Simulation summary

Calculations on a free-standing (111) film of 6 cation layers cut from polar orthorhombic (Pca21) ZrO2 (polar axis c, 1×2 cell, with 2 × (OH⁻ added on the positive face and H⁺ added on the negative face), doped with 2 Y for Zr and 1 O vacancy per 92 Å² cell, dopants in the outermost cation layer at the polarization's positive face) with one-shot HSE06 on r2SCAN+rVV10 orbitals and geometries (remark: not checked against measurements) yield a dopant solution energy (bixbyite Y2O3 consumed, monoclinic ZrO2 formed) of -1.061 eV per Y.
Calculations on an unsupported 6-cation-layer HfO2 (111) slab cleaved from the monoclinic P21/c phase (clean surfaces, 2 Y substituting for Hf and 1 O vacancy per 49 Å² cell, dopants in the surface cation layer) with r2SCAN on r2SCAN+rVV10 geometries (remark: not checked against measurements) yield a dopant solution energy (bixbyite Y2O3 consumed, monoclinic HfO2 formed) of -0.298 eV per Y and a change in the vacuum level difference across the slab relative to the undoped slab (surface closer to the dopants minus surface farther away) of -0.31 eV.